Simulation summary

According to DFT-r2SCAN, an O atom (bonded to 1 Ga and 2 Zn; 3.61 Å from the defect) at an O vacancy (charge +2; the missing O was bonded to 2 Ga and 2 Zn; nearest metals Zn at 1.6 Å, Zn at 2.1 Å, Ga at 2.4 Å, Ga at 2.9 Å and Zn at 3.1 Å) in amorphous Ga-Zn oxide (Ga:Zn = 1:2) (remark: such values missed their lab check; a learned potential made the glass; includes a lasting rearrangement of the glass) has a ¹⁷O C_Q of 4.89 MHz and a quadrupolar asymmetry of 0.17.

According to HSE06-D3(BJ)//r2SCAN+rVV10, the reaction [C2H3O2]* + Mo(C6H6)2 → [C2H3O2]Mo(C6H6)* + C6H6 at a full inhibitor layer of acetic acid (bound by AcOH + OH* → C2H3O2* + H2O; 5.4 per nm²), less one molecule per cell, on amorphous Al2O3 with 7.2×10¹⁴ OH/cm² (surface cell area 1.11 nm²) (remark: not checked against measurements; a lower path may exist; a structure isn't fully relaxed; from a constrained structure, not a true saddle; one patch of a glass that a learned potential made; the constraint may raise the top; the reference layer relaxed to a lower form; the slab has a lower form; the true top may be higher) has a transition-state level, with the zero of energy at the separated reactants of 1.83 eV.

At the harmonic transition-state theory on rev-vdW-DF2 level, the reaction CH3CCH2* → CH2CCH2* + H* on Mo/N-terminated β-Mo2N(001) (remark: this method missed its lab check on barriers) shows a log10 of the forward rate constant in s⁻¹ at 200 °C of 11.4, a log10 of the forward rate constant in s⁻¹ at 300 °C of 11.7, a log10 of the forward rate constant in s⁻¹ at 400 °C of 12.0 and a lg(k_rev/s⁻¹) at 300 °C, site-normalised, unit coverages of 6.7.

At the LAK + a wind-force scattering model level, the exchange of a solute Ni atom with a neighboring Ru vacancy in Ru (P63/mmc) (2.7 Å hop along (1, 1, 0) in fractional coordinates) (remark: the same calculation in r2SCAN missed its lab check; its sign is often wrong in transition metals) shows an electromigration wind-force coefficient K, Z*_wind × ρ, with j parallel to the jump vector (negative = force in the direction of electron flow) of -24 μΩ-cm.

According to r2SCAN with spin–orbit coupling, Au3 K1 Sn3 (Pmmn) (relaxed using the r2SCAN functional, a the shortest axis and c the longest) has an areal ballistic conductance for transport normal to the (001) plane of 0.374 ×10¹⁵ S/m², an areal ballistic conductance for transport normal to the (100) plane of 0.387 ×10¹⁵ S/m², an areal ballistic conductance for transport normal to the (010) plane of 0.284 ×10¹⁵ S/m², an areal ballistic conductance for transport normal to the (110) plane of 0.364 ×10¹⁵ S/m², an areal ballistic conductance for transport normal to the (101) plane of 0.380 ×10¹⁵ S/m² and an areal ballistic conductance for transport normal to the (011) plane of 0.316 ×10¹⁵ S/m².

According to transition-state theory on r2SCAN+rVV10 (no better than guessing on published processes), the initial uptake of RuO4 after the inhibitor trimethoxy(phenyl)silane (100 Pa; a full layer wherever it stays) on bare TiN(100) against amorphous SiO2 terminated by 4.1 OH per nm² (at 10 Pa precursor) (remark: this method missed its lab check on sticking probabilities; first steps on ideal surfaces, not a film's selectivity; one patch of a glass that a learned potential made; the limits are for a further step that takes 1 s or no time; the slab has a lower form; this approach missed its lab check on selectivity; uptake on TiN(100) may be too high) has a lower limit of log10 of the uptake rate on TiN(100) over that on SiO2 at 150 °C of 11.3, a lower limit of log10 of the uptake rate on TiN(100) over that on SiO2 at 250 °C of 10.0, a lower limit of log10 of the uptake rate on TiN(100) over that on SiO2 at 350 °C of 9.1, an upper limit of lg(R_TiN(100)/R_SiO2) at T = 150 °C of 23.4, an upper limit of lg(R_TiN(100)/R_SiO2) at T = 250 °C of 22.0 and an upper limit of lg(R_TiN(100)/R_SiO2) at T = 350 °C of 21.1.

According to r2SCAN+rVV10, Ta_6/Gr (lowest-energy non-flat-lying structure) has a shortest Ta-Ta distance in the cluster of 2.34 Å, a shortest interatomic distance to C in the surface of 2.37 Å, a cluster net charge from Bader analysis of 1.93 e, a Hirshfeld net spin population N↑ − N↓ of the cluster of 0.0 μ_B and an adhesion energy relative to the free cluster frozen in its supported geometry (positive = bound) of 3.98 eV.

At the r2SCAN+rVV10 level, wurtzite GaN with Ca on 16.7% of the cation sites and Hf on 16.7% of the cation sites ((0001) film at +2% biaxial strain, one quasi-random Ga32Ca8Hf8N48 cell) (remark: not checked against measurements) shows a static dielectric constant perpendicular to c at fixed strain of 11.60 and a κ_33 (static, fixed strain) of 14.41.

According to rev-vdW-DF2//r2SCAN+rVV10, the etch step H(g) → H (on its neighbour Si), with the surface's Si-Si parted (the first reaction of H• near the Si-Si back bond of (*Si)2(*SiCl)SiCl) on Cl-terminated Si(100)-(2×1), one Cl per dimer atom (1.18 nm² supercell) (remark: not checked against measurements) has an adsorption energy before reaction (negative if bound) of -0.07 eV and a reaction energy from the separated reactants to the product of -1.11 eV.

At the DFT-HSE06 level, vacant O site near the boundary between non-crystalline HfO2 and non-crystalline InGa3Zn2O8 (3-coordinated site (all Hf) in amorphous HfO2, 2.0 Å away from interface 2) (remark: one site in one model; one charge is only metastable; not converged with the cell's size; a lower structure may be missing; this method missed its lab check) shows an ε(+2/+1) − E_VBM, a-InGa3Zn2O8 of 3.91 eV, a (+2/+1) charge transition level below the CBM of amorphous InGa3Zn2O8 of -1.05 eV, an ε(+2/+1) − E_VBM, a-HfO2 of 3.83 eV and a (+2/+1) charge transition level below the CBM of amorphous HfO2 of 1.72 eV.

According to DFT-r2SCAN, a Zn atom (bonded to 5 O; to 4 O without the defect; 3.77 Å from the defect) at an O vacancy (charge 0; the missing O was bonded to 2 Ga and 1 Zn; nearest metals Zn at 1.4 Å, Ga at 1.6 Å, Ga at 2.6 Å, Ga at 3.2 Å and Zn at 3.5 Å) in a-InGaZnO4 obtained at a quenching rate of 3 K ps⁻¹ (remark: not checked against measurements; a learned potential made the glass; with the core hole its sign may differ) has an initial-state Zn 1s core-level binding energy shift relative to the Zn average in the defect-free film of -0.43 eV and an initial-state Zn 1s core-level binding energy shift relative to the same atom in the defect-free structure of -0.06 eV.

According to ωB97M-V//ωB97X-D3(BJ), gaseous AlH2(iPr) (name: dihydrido(isopropyl)aluminium) (remark: not checked against measurements) has an adiabatic electron affinity E_ea of 0.19 eV and a VDE (anion) of 0.83 eV.

According to RPBE//rev-vdW-DF2, adsorbed COOH on Al-terminated Al3Ti(110) (remark: the same calculation in rev-vdW-DF2 missed its lab check) has a formation energy relative to H2O(g), CH4(g) and H2(g) of 2.04 eV.

At the PBEsol (partly with r2SCAN force constants) + T-matrix and Boltzmann transport level, interstitial H in zinc-blende GaAs (F-43m) (charge -1, no free-carrier scattering) (remark: the same calculation in r2SCAN missed its lab check on dopants that give free carriers; the defect's scattering is probably a little low; from a small supercell, whose images affect the defect strongly) shows a critical defect density n_c for a 10% loss of lattice thermal conductivity (LTC) at 300 K of 6.5e+18 per cm³ and a critical defect density n_c for a 50% loss of lattice thermal conductivity (LTC) at 300 K of 1.4e+20 per cm³.

According to DFT-PBEsol, Cl substituting for Ni at the (111) twin boundary in MnP-type NiSi (one solute atom per 1.14 nm²) (remark: not checked against measurements; the cut leaves faces that lie above the crystal's plain ones) has a Rice-Wang ΔW_sep per solute, no solute migration to a better surface site after cleavage (< 0 embrittling) of -4.13 eV.

At the RPBE level, the Si monovacancy on the Hf termination of CuAl2-type Hf2Si(110) (surface reconstructed within the as-cleaved cell, lowest-energy structure found) (remark: not checked against measurements; uses lower magnetic states in which it wasn't relaxed; this form of the face wouldn't be stable in equilibrium) shows an effective formation energy with chemical potentials set by the stoichiometric bulk crystal at 300 °C of 1.38 eV.

According to PBEsol on r2SCAN+rVV10 geometries, the 6-cation-layer rutile (P42/mnm) SnO2(101) slab in vacuum (surface loading of 1 NH3 for every 27 Å² of each face) (remark: not checked against measurements) has a specific surface energy (mean of both faces, relative to the crystal and free NH3 at 0 K) of 0.55 J/m², a total energy referenced to the bulk P42/mnm rutile phase and isolated NH3 molecules (T = 0 K) of 155.2 meV per cation and an E_ads per NH3 on the clean slab (negative if exothermic) of -1.710 eV.

According to RPBE-D3//r2SCAN+rVV10, atomic O adsorbed on bare Ge(100), with buckled dimers (p(2×2)) (coverage 0.78 per nm²) (remark: the same calculation in r2SCAN+rVV10 missed its lab check; a bond of the surface opens) has an E_ads (negative for stable adsorption) of -5.13 eV and an adsorption energy relative to ½ O2 of -2.23 eV.

According to HSE06 ΔSCF on r2SCAN geometries, a S–N defect pair (S_O–N_O) in O1 Zn1 (charge -1, atom: N with 4 Zn at 1.90 to 1.91 Å, part of the defect) (remark: such values missed their lab check) has a N 1s core-level shift with respect to N_O in the -1 charge state of 0.01 eV.

At the transition-state theory on ωB97M-V//r2SCAN+rVV10 with a CCSD(T) cluster correction level, the etch step (*O)3Si(OH) + HF(g) → (*O)3SiF + H2O(g) (HF replacing OH) on amorphous SiO2 with 4.1 OH per nm² (at a site where one Si atom starts bonded to O at 1.60, O at 1.63, O at 1.64, O at 1.64 Å, 1.45 nm² cell) (remark: r2SCAN+rVV10 missed its lab check on barriers; one patch of a glass that a learned potential made; one site of one small amorphous model; the surface is metastable, as it has a lower form) shows a common logarithm of the reaction frequency per free site in s⁻¹ at 25 °C, gas supplied at 1 Torr of -13.1, a common logarithm of the reaction frequency per free site in s⁻¹ at 250 °C, gas supplied at 1 Torr of -6.4, a common logarithm of the reaction frequency per free site in s⁻¹ at 600 °C, gas supplied at 1 Torr of -2.9, a log10 of the rate constant (s⁻¹) from the adsorbed state at 25 °C of -10.1, a log10 of the rate constant (s⁻¹) from the adsorbed state at 250 °C of -0.5 and a log10 of the rate constant (s⁻¹) from the adsorbed state at 600 °C of 4.7.

At the B3LYP-D4/C-PCM level, the fourth transition state in the aqueous cleavage of the Si-O bond of Si(NH2)(OH)2-OSiH3 (a cluster model of silicon oxynitride) by HF (3 further explicit waters, etchant at 1 mol/L, associative path; at this point: Si-O breaks) shows an interatomic distance r(Si-O) for the bond to the departing group of 2.259 Å and a magnitude of the imaginary wavenumber of 78 cm⁻¹.

According to harmonic transition-state theory on optB88-vdW//rev-vdW-DF2, the reaction IrO(hfac)* → Ir(hfac)* + O* on Ir(211) (hfac: hexafluoroacetylacetonate) (remark: the same calculation in rev-vdW-DF2 missed its lab check on barriers) has a log10 of the forward rate constant in s⁻¹ at 200 °C of 4.1, a log10 of the forward rate constant in s⁻¹ at 300 °C of 5.4, a log10 of the forward rate constant in s⁻¹ at 400 °C of 6.4 and a lg(k_rev/s⁻¹) at 300 °C, site-normalised, unit coverages of 1.3.

According to r2SCAN+rVV10, a C atom (bonded to H, N and C) of intact adsorbed pyridine on pristine Mo(110) (0.89 nm⁻² coverage) has a carbon–hydrogen bond length of 1.09 Å, a carbon–nitrogen bond length of 1.38 Å, a bonded C–C distance of 1.44 Å and a height along the surface normal, measured from the adsorbate-free slab's topmost heavy atom of 2.2 Å.

According to one-shot HSE06 on r2SCAN+rVV10 orbitals and geometries, an unsupported 8-cation-layer (111) slab cleaved from ferroelectric o-Hf0.5Zr0.5O2 (Pca21) (polar axis along c, alternating Hf and Zr planes, 4 H2O adsorbed on each surface and 1 H⁺ transferred from the positive to the negative surface per 45 Å² cell) (remark: not checked against measurements; some molecules are loosely bound and turn easily; sensitive to the arrangement of H; the k-mesh can miss a band edge) has an electron affinity χ of the positively poled surface, referenced to the bulk conduction band minimum of 1.34 eV and a χ (bulk CBM, P⁻ surface) of 0.08 eV.